crystal	space group	functional	result
BMgY	P-3m1, no. 164	r2SCAN meta-GGA	density 3.54 g/cm³; energy above competing phases 76 meV/atom; cohesive energy 4.30 eV/atom; states at Fermi level 0.67 per eV per atom
BBeIr2La	Fdd2, no. 43	DFT (PBE)	density 11.11 g/cm³; energy above competing phases -43 meV/atom; cohesive energy 6.47 eV/atom; states at Fermi level 0.26 per eV per atom
AgMgSb	Cmcm, no. 63	r2SCAN meta-GGA	density 6.15 g/cm³; energy above competing phases 93 meV/atom; cohesive energy 2.57 eV/atom; states at Fermi level 0.36 per eV per atom
Ho6O12W	R-3, no. 148	DFT (PBE)	density 8.80 g/cm³; energy above competing phases -12 meV/atom
MnRh	Pm-3m	r2SCAN meta-GGA	density 9.38 g/cm³; cohesive energy 4.75 eV/atom; states at Fermi level 0.82 per eV per atom
YMnC	P42/nnm	r2SCAN meta-GGA	density 5.20 g/cm³; cohesive energy 5.32 eV/atom; states at Fermi level 0.541 per eV per atom
Co3K5O8	P1, no. 1	r2SCAN+U	density 3.20 g/cm³
Sb2OCl8	C2/m	r2SCAN+D4	density 2.88 g/cm³; energy above competing phases 28 meV/atom
CuNi2Sc2Si5	Ibam, no. 72	r2SCAN meta-GGA	density 4.83 g/cm³; energy above competing phases 46 meV/atom; cohesive energy 5.07 eV/atom; states at Fermi level 0.22 per eV per atom
BrH2MgP	Pmm2, no. 25	r2SCAN meta-GGA	density 2.09 g/cm³; energy above competing phases 26 meV/atom; cohesive energy 2.87 eV/atom
CoO5PZn	C2/c, no. 15	r2SCAN+U	density 4.50 g/cm³; energy above competing phases 58 meV/atom
AuBiYb	P63mc, no. 186	r2SCAN+rVV10	density 12.66 g/cm³; energy above competing phases 56 meV/atom; cohesive energy 3.61 eV/atom; states at Fermi level 0.25 per eV per atom
BeCN2	I-4m2, no. 119	r2SCAN+rVV10	density 2.17 g/cm³; energy above competing phases 73 meV/atom; cohesive energy 5.87 eV/atom
BaTe2O6	Cmcm	r2SCAN+rVV10	density 6.22 g/cm³; energy above competing phases 111 meV/atom; cohesive energy 4.35 eV/atom
Y5U2O12	P1	r2SCAN+U	density 6.81 g/cm³; energy above competing phases -27 meV/atom
Si3Ta3V2	P63/mcm, no. 193	DFT (PBE)	density 10.27 g/cm³; energy above competing phases -10 meV/atom; cohesive energy 6.72 eV/atom; states at Fermi level 0.80 per eV per atom